binary-encounter-Bethe (BEB) theory on G0W0 levels//ωB97X-D3(BJ) gives gaseous BH(OH)2 (name: dihydroxyborane) (remark: not checked against measurements) a total ionization cross section at an incident electron energy of 200 eV of 4.98 Å², a total ionization cross section at an incident electron energy of 500 eV of 3.08 Å² and a total ionization cross section at an incident electron energy of 1000 eV of 1.91 Å².